| Compound | Case | Functional | Remark | Result |
|---|---|---|---|---|
| clean W(110) surface | reaction Hf(NMe2)4 → C8H23HfN4* + H* (by C-H scission; Hf(NMe2)4 = tetrakis(dimethylamido)hafnium) at a full inhibitor layer of imidazole (bound by imidazole → C3H3N2* + ½ H2; 6.1 per nm²), 1.48 nm² slab cell, gas phase at 10 Pa | transition-state theory on r²SCAN+rVV10 | not checked against measurements; from a constrained structure, not a true saddle; the inhibitors move aside, over an unknown barrier; with estimated vibrations | log10 of the attempt frequency for reaction from the adsorbed state in s⁻¹ at 250 °C 8.5; log10(k/s⁻¹) from the adsorbed state at 250 °C -20.7 |
| clean TiN (100) facet | reaction [C2H6N]* + Ru(cymene)(chd) → [C2H6N]Ru(cymene)* + chd (Ru(cymene)(chd) = (1,3-cyclohexadiene)(p-cymene)ruthenium) at a full inhibitor layer of bis(dimethylamino)dimethylsilane (bound by SiMe2(NMe2)2 → SiC4H12N* + C2H6N*; 1.1 per nm²), in-plane cell area 1.78 nm² | rev-vdW-DF2//r²SCAN+rVV10 | not checked against measurements; from a constrained structure, not a true saddle | transition-state energy relative to the separated reactants 2.20 eV; barrier height measured from the adsorbed state 2.90 eV |
| (001)-oriented monoclinic HfO2 with an aminated surface of 3.8 NH2 bridges and 3.8 OH bridges per nm² | tricarbonyl(trimethylenemethane)ruthenium adsorbed, 1.06 nm² slab cell, gas phase at 10 Pa | transition-state theory on optB88-vdW//r²SCAN+rVV10 | not checked against measurements; a lower, reacted state exists; the slab has a lower form | log10 of the equilibrium fractional coverage by the intact molecule at 250 °C, ignoring reactions -7.5 |
| amorphous SiO2 with 4.1 OH per nm² | reaction [C6H5O3P]H* + Ru(EtCp)2 → [C6H5O3P]Ru(EtCp)* + EtCpH (Ru(EtCp)2 = bis(ethylcyclopentadienyl)ruthenium) at a full inhibitor layer of phenylphosphonic acid (bound by PhPO3H2 + OH* → PC6H6O3* + H2O; 3.4 per nm²), 1.45 nm² cell, gas at 10 Pa | transition-state theory on r²SCAN+rVV10 | not checked against measurements; from a constrained structure, not a true saddle; one patch of a glass that a learned potential made; the slab has a lower form; with estimated vibrations | Arrhenius activation energy of the reaction from the adsorbed state at 250 °C 2.34 eV; log10 of the attempt frequency for reaction from the adsorbed state in s⁻¹ at 250 °C 11.1; log10(k/s⁻¹) from the adsorbed state at 250 °C -11.5; base-10 logarithm of the reverse rate coefficient in s⁻¹ at 250 °C 1.8; log10 of the reactive sticking coefficient at 250 °C -24.2 |
| clean Ru(0001) surface | reaction Ru(acac)2(CO)2 → Ru(acac)2(CO)* + CO* (Ru(acac)2(CO)2 = bis(acetylacetonato)dicarbonylruthenium) at a full inhibitor layer of acetylacetone (enol) (bound by Hacac → C5H7O2* + ½ H2; 2.5 per nm²), less one molecule per cell,, in-plane cell area 1.57 nm² | r²SCAN+rVV10 | - | transition-state Ru-C distance of the reacting pairs, shorter of the two 1.96 Å; longer reacting Ru-C distance at the transition state 2.69 Å; reacting ruthenium–ruthenium internuclear distance in the activated complex 2.96 Å |